Calculations on a regular Ge-Ge bond with added H near the GeO2/Ge(001) interface (model 2) (depth in Ge = 0.0 Å, relative to interface 1) with HISS (remark: one site in one model; not checked against measurements) yield a binding energy (positive if bound) relative to a free H atom (charge 0 before and after) of 0.82 eV.

Calculations on V_O + H near the HfSiO4/Si(001) interface (a-HfSiO4 region, 0.4 Å from interface 1 (top face of Si(001) facing HfSiO4)) with HISS (remark: one site in one model; not checked against measurements) yield a binding energy (positive if bound) relative to a free H atom (charge +1 before and after) of 3.27 eV, a binding energy (positive if bound) relative to a free H atom (Fermi level at mid-gap of Si) of 2.72 eV and a binding energy (positive if bound) relative to a free H atom (Fermi level at the CBM of Si) of 2.01 eV.

Calculations on N_O with added H near the a-Al2O3/a-InGaZnO4 interface (z = 0.6 Å into amorphous InGaZnO4, with z = 0 at interface 2) with r2SCAN meta-GGA (remark: one site in one model; includes a wider rearrangement of the stack; an unsure charge correction; its depth differs with its charge; not checked against measurements) yield a binding energy (positive if bound) relative to a free H atom (Fermi level at mid-gap of amorphous InGaZnO4) of 3.95 eV.

Calculations on a Si vacancy with added H near the interface of HfO2/SiO2 on Si0.75Ge0.25(001) strained to Si (3.1 Å into Si0.75Ge0.25 from interface 1 (top (001) face of Si0.75Ge0.25, in contact with SiO2)) with HSE06 hybrid DFT (remark: one site in one model; not checked against measurements) yield a binding energy (positive if bound) relative to a free H atom (charge +1 before and after) of 3.32 eV, a binding energy (positive if bound) relative to a free H atom (charge 0 before and after) of 3.29 eV and a binding energy (positive if bound) relative to a free H atom (Fermi level at the VBM of Si0.75Ge0.25) of 3.29 eV.

With HSE06 hybrid DFT, we obtain for Si on Ga's site with added H near the interface of Al2O3 on GaN(0001) (6.1 Å deep in GaN, interface 1, Ga-face (0001) GaN/Al2O3) (remark: one site in one model; not checked against measurements) a binding energy (positive if bound) relative to a free H atom (Fermi level at the CBM of GaN) of 1.10 eV.

With HISS, we obtain for P_Si + H near the SiO2/Si(001) interface (depth in Si = 2.7 Å, relative to interface 1) (remark: one site in one model; includes a wider rearrangement of the stack; not checked against measurements) a binding energy (positive if bound) relative to a free H atom (charge 0 before and after) of 3.15 eV, a binding energy (positive if bound) relative to a free H atom (Fermi level at the VBM of Si) of 2.42 eV, a binding energy (positive if bound) relative to a free H atom (Fermi level at mid-gap of Si) of 3.13 eV and a binding energy (positive if bound) relative to a free H atom (Fermi level at the CBM of Si) of 3.15 eV.

With r2SCAN meta-GGA, we obtain for V_O with added H near the a-HfO2/a-SiO2 interface (z = 0.8 Å into amorphous SiO2, with z = 0 at interface 1) (remark: one site in one model; a nearby site is lower; a lower state of another sort isn't counted; the passivant doesn't stay bonded at the defect; not checked against measurements) a binding energy (positive if bound) relative to a free H atom (Fermi level at the VBM of amorphous HfO2) of 4.13 eV.

Calculations on C on O's site with added H near the interface of amorphous SiO2 on β-Ga2O3(-201) (3.2 Å into the β-Ga2O3 from interface 1) with r2SCAN meta-GGA (remark: one site in one model; includes a wider rearrangement of the stack; an unsure charge correction; the passivant doesn't stay bonded at the defect; its depth differs with its charge; not checked against measurements) yield a binding energy (positive if bound) relative to a free H atom (charge +5 before and after) of 4.74 eV and a binding energy (positive if bound) relative to a free H atom (Fermi level at mid-gap of β-Ga2O3) of 4.62 eV.

Calculations on Zn on Ga's site with added H near the interface of Al2O3 on cation-terminated In0.5Ga0.5As(001) (3.4 Å into the In0.5Ga0.5As from interface 1, its upper cation-terminated (001) face against Al2O3) with r2SCAN meta-GGA (remark: one site in one model; not checked against measurements) yield a binding energy (positive if bound) relative to a free H atom (Fermi level at the VBM of In0.5Ga0.5As) of 2.22 eV, a binding energy (positive if bound) relative to a free H atom (Fermi level at mid-gap of In0.5Ga0.5As) of 2.12 eV and a binding energy (positive if bound) relative to a free H atom (Fermi level at the CBM of In0.5Ga0.5As) of 2.03 eV.

Calculations on C_O with added H near the a-HfO2/a-InGa3Zn2O8 interface (z = 6.8 Å into amorphous InGa3Zn2O8, with z = 0 at interface 2) with r2SCAN meta-GGA (remark: one site in one model; includes a wider rearrangement of the stack; an unsure charge correction; its depth differs with its charge; not checked against measurements) yield a binding energy (positive if bound) relative to a free H atom (charge +4 before and after) of 2.39 eV.

With HISS, we obtain for Si on Ga's site with added H near the interface of Si3N4 on the polar faces of GaN (3.3 Å deep in GaN, interface 1, Ga-face (0001) GaN/Si3N4) (remark: one site in one model; not checked against measurements) a binding energy (positive if bound) relative to a free H atom (charge 0 before and after) of 1.38 eV and a binding energy (positive if bound) relative to a free H atom (Fermi level at the CBM of GaN) of 1.37 eV.

Calculations on an S vacancy plus H close to the interface between amorphous SiO2 and a MoS2 monolayer (1.5 Å from interface 1, on the MoS2 monolayer side) with r2SCAN+rVV10 (remark: one site in one model; not checked against measurements) yield a binding energy (positive if bound) relative to a free H atom (charge 0 before and after) of 2.70 eV, a binding energy (positive if bound) relative to a free H atom (Fermi level at the VBM of monolayer MoS2) of 3.18 eV and a binding energy (positive if bound) relative to a free H atom (Fermi level at mid-gap of monolayer MoS2) of 2.70 eV.